formula, case, functional, remark, result
amorphous ZrSiO4, "reaction Si-O + NH3 → Si-NH2 + H-O of one molecule with one Si-O bond, at one 1.64 Å bond picked as typical, with the attacked Si bonded to 4 O, and the leaving O to 1 Si and 2 Zr at angles of 113° and 132° to the bond", r2SCAN on r2SCAN+rVV10 geometries, "barely checked against measurements; a learned potential made the glass; other bonds change too; probably about 0.2 eV too low, to judge by coupled cluster on molecules; the search is unsure in glasses with a metal; includes the molecule's move from another atom, where it may react more easily", activation barrier (from the molecule's lowest state beside the bond) 3.25 eV
adsorbate-free β-Si3N4(0001), "etch step CHF3(g) → CHF (on 1 N) + 2 F (each on 1 Si), with the surface's Si-N parted, and Si-N and Si-N formed (CHF3 breaking its C-F bond), 1.50 nm² surface cell", r2SCAN+rVV10, "not checked against measurements; the surface is metastable, as it has a lower form", activation barrier (from the start of the path) 0.17 eV; transition-state energy (relative to the separated reactants) -0.78 eV; reverse barrier 4.82 eV
"H-covered Si(110) surface, apart from the reacting sites", "reaction Ge2H6(g) → Ge2H5* + H* (dissociative adsorption) at two top atoms that face each other across a trough (bare Si and bare Si), 1.25 nm² surface cell", RPBE//r2SCAN+rVV10, r2SCAN+rVV10 missed its lab check on barriers; a barrierless path may exist, activation barrier (from the adsorbed state) 0.02 eV; transition-state energy (relative to the separated reactants) 0.26 eV; reverse barrier 2.21 eV; overall barrier (largest rise from any state to a later one) 0.26 eV
α-cristobalite SiO2(101) slab with 4.9 single Si–OH groups per square nanometer of surface, "reaction In-O-H* + SiCl4 → In-O-SiCl3* + HCl (next cycle's ligand exchange; following O-H* + InMe3 → O-InMe2* + CH4 and then O-InMe2* + H2O → O-InMe(OH)* + CH4 and then O-InMe(OH)* + H2O → O-In(OH)2* + CH4; the grafted In is bonded to one O and one OH of the surface), 1.63 nm² supercell", rev-vdW-DF2//r2SCAN+rVV10, r2SCAN+rVV10 missed its lab check on barriers; a lower path may exist; other bonds change too; the starting surface has a lower form, activation barrier (from an intermediate) 1.07 eV; transition-state energy (relative to the separated reactants) -0.10 eV; reverse barrier (from an intermediate) 1.20 eV
Ge(100)-(2×1) surface with one OH and one H per dimer (all OH on the same side of the dimer row), "etch step (*Ge)2(*GeH)Ge(OH) + H2O(g) → (*Ge)2Ge(OH)2 + *GeH2 (H2O breaking the Ge-Ge dimer bond), the Ge whose 2.51 Å bond is severed, initially bonded to O (1.80 Å) and Ge (2.44, 2.45, 2.51 Å), simulation cell of 1.28 nm²", rev-vdW-DF2//r2SCAN+rVV10, r2SCAN+rVV10 missed its lab check on barriers, activation barrier (from the adsorbed state) 1.08 eV; transition-state energy (relative to the separated reactants) 0.41 eV; reverse barrier 0.55 eV
amorphous MgSiO3 network, "reaction Mg-O + NH3 → Mg-NH2 + H-O of one molecule with one Mg-O bond, for the bond with the lowest-energy transition state found", rev-vdW-DF2 on r2SCAN+rVV10 geometries, "barely checked against measurements; a learned potential made the glass; probably about 0.2 eV too low, to judge by coupled cluster on molecules; the search is unsure in glasses with a metal; the attacked bond doesn't fully break; includes the molecule's move from another atom, where it may react more easily", activation barrier (from the molecule's lowest state beside the bond) 1.16 eV
"hydroxylated (111) surface of bixbyite-type In2O3, bearing 3.4 bridging OH groups per square nanometre", "reaction O-Ga(NMe2)2* + H2O → O-Ga(NMe2)(OH)* + HNMe2 (co-reactant's ligand exchange; following O-H* + Ga(NMe2)3 → O-Ga(NMe2)2* + HNMe2; the grafted Ga is bonded to two O of the surface), 1.78 nm² surface cell", r2SCAN+rVV10, this method missed its lab check on barriers; a higher saddle may lie on the way; the barrier may be largely the molecule's release from another site, activation barrier (from the adsorbed state) 1.55 eV; transition-state energy (relative to the separated reactants) 0.27 eV; reverse barrier (from the adsorbed products) 1.37 eV
"4H-SiC(0001), with one OH on each top Si atom", "reaction O-H* + AlMe3 → O-AlMe2* + CH4 (first ligand exchange), 0.98 nm² supercell", r2SCAN+rVV10, this method missed its lab check on barriers; a lower path may exist; on the hexagonally stacked one of this polytype's two terraces, "activation barrier (from the adsorbed state) 0.47 eV; transition-state energy (relative to the separated reactants) -0.37 eV; reverse barrier (from the adsorbed products) 2.24 eV; overall barrier (largest rise from any state to a later one, desorption included) 0.47 eV"